Calculated properties

compound  symmetry  system  method  remark  result
Hf3ZrS5Te3  P3m1  +2.4% biaxial strain in the (0001) plane  HSE06+D3(BJ)  -  calculated energy band gap 0.40 eV
pyrite-type GeN2  Pa-3  -1% uniaxial strain along [111]  PBEsol  doubtful  electron band mass 0.51 m0
A15 Nb3Si  Pm-3n  +2.4% biaxial strain in the (111) plane  HSE06  -  N(E) within ~0.2 eV of E_F 0.908 states/eV per atom
KNiGaF6  P312  spins up-up-down  HSE06  -  calculated energy band gap 6.62 eV
LuInS3  Cmc21  -  r2SCAN+D3(BJ)  -  harmonic average of the effective mass of holes over crystal directions 0.595 m0; median optical transition energy E_med 6.165 eV
MgScZn  P4/nmm  -  PBEsol  -  frequency of the lowest Γ-point optical mode (negative values denote imaginary frequencies) 89.90 cm⁻¹
Sc2TiN3  Cmcm  -  PBEsol+DMFT  -  largest local d moment surviving at long times in the paramagnet 0.094 Bohr magnetons; instantaneous d-shell moment (maximum over sites) 1.378 Bohr magnetons; mass enhancement m*/m 1.126
monoclinic Bi2 Mg1 O4  C2/m, no. 12  at 1.5 GPa  HSE06  -  a-axis lattice constant 11.31 Å; lattice parameter b 3.257 Å; length of lattice vector c 6.468 Å; theoretical density 8.471 g/cm^3; mean nearest-neighbour (NN) spacing 2.136 Å; shortest bond length from O to its first coordination sphere 2.029 Å
cubic Ge1 O1 Ti3  Pm-3m, no. 221  on the lattice of Ti3PbO  r2SCAN+rVV10  -  N(E) within ~0.2 eV of E_F 0.705 states/eV per atom; spin polarization near the Fermi level -10.19 %; maximum site-projected spin moment 0.835 Bohr magnetons
RbIBr2  R-3m  on the lattice of KIBr2  PBE0-1/3+SOC  -  calculated lowest direct band-gap energy E_dir 4.308 eV
MgSc2Fe  P4/mmm  -  MACE-MPA-0 (machine-learned potential)  -  bulk modulus B_0 63 GPa
orthorhombic C2 Nb2 Zr1  Immm, no. 71  -  r2SCAN  -  ΔE_f -0.79 eV per atom